DFT results

r2SCAN run on TaNiPd2 [Pmmn] finished: average Bader volume per Ta atom = 12.8 Å3, average Bader volume per Ni atom = 12.1 Å3, average Bader volume per Pd atom = 16.0 Å3
r2SCAN run on Zr2Fe5SiB2 [Pm] finished: average Bader volume per Zr atom = 12.0 Å3, average Bader volume per Fe atom = 11.7 Å3, average Bader volume per Si atom = 14.4 Å3, average Bader volume per B atom = 9.1 Å3
r2SCAN run on hexagonal InRhY [#189] finished: average Bader volume per Y atom = 15.6 Å3, average Bader volume per Rh atom = 25.5 Å3, average Bader volume per In atom = 22.2 Å3
r2SCAN run on La3Zn4Sn2 [C2/m] finished: average Bader volume per La atom = 24.4 Å3, average Bader volume per Zn atom = 21.8 Å3, average Bader volume per Sn atom = 34.0 Å3
r2SCAN run on MnP-type WP [Pnma] finished: average Bader volume per W atom = 13.7 Å3, average Bader volume per P atom = 15.3 Å3
r²SCAN+rVV10 run on monoclinic ZnBa₂SbP [#11] finished: average Bader volume per Ba atom = 30.3 Å3, average Bader volume per Zn atom = 20.7 Å3, average Bader volume per Sb atom = 51.0 Å3, average Bader volume per P atom = 35.7 Å3
r2SCAN run on cubic Zn₂PtMg [#225] finished: average Bader volume per Mg atom = 5.4 Å3, average Bader volume per Pt atom = 24.7 Å3, average Bader volume per Zn atom = 14.5 Å3
r2SCAN run on hexagonal SnCoHf [#189] finished: average Bader volume per Hf atom = 14.6 Å3, average Bader volume per Co atom = 16.5 Å3, average Bader volume per Sn atom = 20.5 Å3
r2SCAN run on orthorhombic Zn₅Pt₄Y₂ [#69] finished: average Bader volume per Y atom = 15.9 Å3, average Bader volume per Pt atom = 23.3 Å3, average Bader volume per Zn atom = 14.4 Å3
r2SCAN run on tetragonal ZnCu₅P [#123] finished: average Bader volume per Cu atom = 12.1 Å3, average Bader volume per Zn atom = 12.3 Å3, average Bader volume per P atom = 15.1 Å3
r²SCAN+rVV10 run on monoclinic C₁₆H₁₀I₂O₂ [#15] finished: average Bader volume per C atom = 10.6 Å3, average Bader volume per H atom = 6.4 Å3, average Bader volume per O atom = 18.4 Å3, average Bader volume per I atom = 43.0 Å3
r2SCAN run on V4Mn5Zn [P4/mmm] finished: average Bader volume per V atom = 12.0 Å3, average Bader volume per Mn atom = 14.7 Å3, average Bader volume per Zn atom = 14.7 Å3
r2SCAN run on rhombohedral Y₈BSe₃S₄ [#166] finished: average Bader volume per Y atom = 15.6 Å3, average Bader volume per B atom = 25.7 Å3, average Bader volume per Se atom = 30.6 Å3, average Bader volume per S atom = 28.1 Å3
r2SCAN run on orthorhombic CuGdCaSe₂S [#63] finished: average Bader volume per Ca atom = 14.3 Å3, average Bader volume per Gd atom = 16.5 Å3, average Bader volume per Cu atom = 13.9 Å3, average Bader volume per Se atom = 31.7 Å3, average Bader volume per S atom = 26.4 Å3
r²SCAN+rVV10 run on CmAs [Fm-3m] finished: mean Bader volume per curium atom = 20.9 Å3, average Bader volume per As atom = 30.7 Å3
r2SCAN run on BaLa4Ti4O15 [P-3c1] finished: average Bader volume per Ba atom = 19.8 Å3, average Bader volume per La atom = 17.4 Å3, average Bader volume per Ti atom = 6.9 Å3, average Bader volume per O atom = 12.1 Å3
r2SCAN run on Sr2CeHfO6 [P21/c] finished: average Bader volume per Sr atom = 16.8 Å3, average Bader volume per Ce atom = 15.3 Å3, average Bader volume per Hf atom = 10.0 Å3, average Bader volume per O atom = 14.8 Å3
r2SCAN run on orthorhombic Sn₆CuSc₂ [#65] finished: average Bader volume per Sc atom = 13.2 Å3, average Bader volume per Cu atom = 15.1 Å3, average Bader volume per Sn atom = 27.5 Å3
r2SCAN run on cubic Y₄Ge₃ [#220] finished: average Bader volume per Y atom = 17.1 Å3, average Bader volume per Ge atom = 34.9 Å3
r2SCAN run on tetragonal Ni₄MgCa₂As₃ [#115] finished: average Bader volume per Ca atom = 13.0 Å3, average Bader volume per Mg atom = 6.1 Å3, average Bader volume per Ni atom = 16.2 Å3, average Bader volume per As atom = 21.9 Å3
r2SCAN run on orthorhombic Cu₄Mg₃P₄ [#71] finished: average Bader volume per Mg atom = 5.8 Å3, average Bader volume per Cu atom = 12.8 Å3, average Bader volume per P atom = 22.9 Å3
r2SCAN run on tetragonal GaHf [#141] finished: average Bader volume per Hf atom = 16.1 Å3, average Bader volume per Ga atom = 20.7 Å3
r²SCAN+rVV10 run on rhombohedral HgK₂Rb₂Sb₂ [#166] finished: average Bader volume per Rb atom = 35.0 Å3, average Bader volume per K atom = 27.4 Å3, average Bader volume per Hg atom = 44.3 Å3, average Bader volume per Sb atom = 68.0 Å3
r²SCAN+rVV10 run on MgAl2Te4 [P-42m] finished: average Bader volume per Mg atom = 7.5 Å3, average Bader volume per Al atom = 8.8 Å3, average Bader volume per Te atom = 49.8 Å3